Computed values

formula & space group & theory & E_f [eV per atom] & observed \\
\hline
tetragonal ordered Ba₀.₉Sr₀.₁TiO₃ & P4 & r2SCANh & -3.43 & - \\
Heusler Rh₂CuSn & - & optB88-vdW & -0.31 & - \\
K2SO4 & Pnma & r2SCAN+rVV10 & -2.10 & formation enthalpy = -1437.8 kJ/mol (arcanite, 298 K) \\
AlB2-type VB₂ & P6/mmm & vdW-DF-cx & -0.78 & formation enthalpy = -203.8 kJ/mol (hexagonal, 298 K) \\
monoclinic Hg₃Se₂Br₂ & C2/m & r2SCAN+D4 & -0.45 & - \\
chalcopyrite AgGaTe₂ & - & r2SCAN & -0.34 & formation enthalpy = -119.6 kJ/mol (298 K, EMF) \\
pyrite-type SiP2 & Pa-3 & BEEF-vdW & -0.10 & - \\
trigonal CsTa₃O₆(SeO₃)₂ & P3̄m1 & HSE06 & -2.19 & - \\
monazite LaPO₄ & - & r2SCAN & -3.31 & formation enthalpy = -1912.5 kJ/mol (monoclinic, 298 K) \\
chrysoberyl (BeAl₂O₄) & - & r2SCAN+D4 & -3.28 & formation enthalpy = -2300.8 kJ/mol (chrysoberyl, 298.15 K) \\
cubic LaOs₄Sb₁₂ (lanthanum osmium antimonide) & Im3̄ & BLYP & -0.09 & - \\
monoclinic Li₂SO₄·H₂O & P2₁ & HSE06 & -1.71 & formation enthalpy = -1730 kJ/mol for Li2SO4(H2O) (monoclinic, 298 K) \\
sylvite (KCl) & - & HSEsol & -2.10 & formation enthalpy = -436.75 kJ/mol, or -2.2633 eV/atom (298.15 K) \\
rock-salt CrN & Fm-3m & AM05 & -0.44 & formation enthalpy = -117.2 kJ/mol (298 K) \\
B2 TiOs & Pm-3m & r2SCAN+D4 & -0.81 & - \\
monoclinic Ca₂InNbO₆ (calcium indium niobium oxide) & P2₁/c & revPBE & -2.45 & - \\